Au2La3Si3 in Cmcm, No. 63 / r²SCAN / interband contribution to ε2 at 3 eV 12 / interband contribution to ε2 at 5 eV 9.0
C5MoZr4 in R-3m, No. 166 / r²SCAN / Zr 4d projected DOS at the Fermi level (states/eV per Zr atom) 0.11 / Mo 4d projected DOS at the Fermi level (states/eV per Mo atom) 0.98 / C 2p projected DOS at the Fermi level (states/eV per C atom) 0.17
MgMnS4Sn in Imma, No. 74 / r²SCAN / average QTAIM atomic volume of Mg 6.6 Å^3 / average QTAIM atomic volume of Mn 11.4 Å^3 / average QTAIM atomic volume of Sn 14.7 Å^3 / average QTAIM atomic volume of S 29.5 Å^3
Ir5Nb4Ti in P4/mmm, No. 123 / r²SCAN / L* value 80 / a* value -2 / b* value -4 / chroma (C*ab) 4
O4Rb2Zn3 in C2/c, No. 15 / r²SCAN / Rb-site Vzz -6.67 ×10²¹ V/m² / asymmetry parameter of the electric field gradient at Rb 0.45 / Rb quadrupolar coupling constant CQ (absolute value) 21.5 MHz / highest-frequency Rb NQR line 11.1 MHz
InRhRuSn in Pmmm, No. 47 / r²SCAN / calculated band gap including spin-orbit coupling 0.00 eV
Sr2AsN2 in C2/m / r²SCAN / Sr-site Vzz 5.16 ×10²¹ V/m² / asymmetry parameter of the electric field gradient at Sr 0.67 / Sr quadrupolar coupling constant CQ (absolute value) 38.0 MHz / highest-frequency Sr NQR line 6.11 MHz / As-site Vzz 8.73 ×10²¹ V/m² / asymmetry parameter of the electric field gradient at As 0.11
CaIn5Ir2 in Immm, No. 71 / r²SCAN / intensity reflection coefficient at 450 nm 50 % / intensity reflection coefficient at 550 nm 57 % / intensity reflection coefficient at 633 nm 56 % / intensity reflection coefficient at 650 nm 55 %
AlMg5Rh6 in Immm, No. 71 / r²SCAN / real part of the relative permittivity at 633 nm -4.8 / ε2 at 633 nm 13
O8P2SrZr in P-1, No. 2 / r²SCAN / elastic tensor component C45 2.0 GPa / elastic tensor component C46 -7.5 GPa / elastic tensor component C56 -12.8 GPa
BeF6GdRb in P21/m, No. 11 / r²SCAN / formation energy per atom -3.9 eV/atom
FeGa3Ir4 in P4/mmm, No. 123, recoil-free γ-ray resonance absorption by iridium-193 / r²SCAN / Ir Mössbauer shift δ (w.r.t. Ir metal) -1.04 mm/s